Calculated properties

[r2SCAN+rVV10 shifted to the HSE06 gap] orthorhombic In4SeS5 (space group Pmmn): calculated absorption onset relative to the band gap = 0.21 eV, energy at which direct absorption first reaches 10 per micrometre = 3.02 eV, optical absorption coefficient for vertical transitions at a wavelength of 589 nm = 3.5 per μm, theoretical maximum power conversion efficiency of a 0.5 μm thick solar cell from direct absorption = 26.6 %
[r2SCAN+U shifted to the HSE06 gap] trigonal LaCrReO6 (space group P-31c): calculated absorption onset relative to the band gap = 0.12 eV, energy at which direct absorption first reaches 10 per micrometre = 3.03 eV, optical absorption coefficient for vertical transitions at a wavelength of 589 nm = 8.0 per μm, theoretical maximum power conversion efficiency of a 0.5 μm thick solar cell from direct absorption = 26.0 %